Cd3Hg2ZnS6 [No. 156] was studied in MS0, where its ΔHf equals -0.49 eV per atom.
Within PET-OMAD-S (machine-learned potential), ordered Sr0.5Ca0.5Ir2Ge2 [No. 65] is found to have a ΔHf of -0.67 eV per atom.
In5Al2As7 [No. 160] was studied in GGA-PBEsol (remark: without LO-TO splitting), where its highest Γ-point phonon frequency equals 357 cm⁻¹.
ordered In0.2Ga0.8P0.6As0.4 [No. 119] was studied in HSE06, where its computed lowest direct bandgap equals 1.639 eV, its direction-averaged hole mass mh (harmonic mean) equals 0.199 m₀, its Hill-averaged shear modulus GH equals 47.11 GPa, its isotropic Young's modulus in the Voigt–Reuss–Hill (VRH) scheme equals 117.5 GPa, its single-crystal elastic constant C11 equals 148.8 GPa and its single-crystal elastic constant C12 equals 27.37 GPa.
BeZn2S3 [Imm2] (at 6 GPa) was studied in LDA, where its wavenumber of the lowest-lying optical phonon at the Brillouin zone centre (negative if imaginary) equals 89.30 cm⁻¹, its mean electronic dielectric constant ε∞ equals 6.017 and its n_avg (long-wavelength limit, mean over directions) equals 2.453.
Within PET-OMAD-S+D3(BJ) (machine-learned potential), ordered LiBa0.5Sr0.5Sb [No. 164] is found to have a wavenumber of the lowest-lying optical phonon at the Brillouin zone centre (negative if imaginary) of 74.96 cm⁻¹.
KLiTe [No. 187] was studied in r2SCAN+D3(BJ), where its ΔHf equals -1.20 eV per atom.
NbRu2Mo3 [No. 38] was studied in r2SCAN+SOC, where its volume per atom equals 15.4 Å3/atom.
Within r²SCAN, SrHOI [No. 186] is found to have a computed lowest direct bandgap of 4.144 eV.
MnSiO3 [No. 148] was studied in MACE-MPA-0 (machine-learned potential), where its wavenumber of the lowest-lying optical phonon at the Brillouin zone centre (negative if imaginary) equals 165.9 cm⁻¹.
Sc5Al2N7 [No. 166] was studied in r²SCAN (remark: without LO-TO splitting), where its highest Γ-point phonon frequency equals 738 cm⁻¹.
Within GGA-PBEsol, CuAl5 [No. 47] is found to have a D(E) averaged from about 0.2 eV below to about 0.2 eV above EF of 0.361 states/eV per atom.
Cu6S2Se [No. 139] was studied in PET-OMat-S (machine-learned potential), where its volume per atom equals 15.1 Å3/atom.
Ba3In2O6 [No. 139] (under uniaxial strain of +2% in the [110] direction, other dimensions fixed) was studied in r²SCAN, where its ε(0) equals 25.4.
RhRuAl2 [No. 225] was studied in r²SCAN, where its ΔHf equals -1.01 eV per atom.
MgRh2NiC [No. 123] was studied in SCAN+rVV10, where its volume per atom equals 12.1 Å3/atom.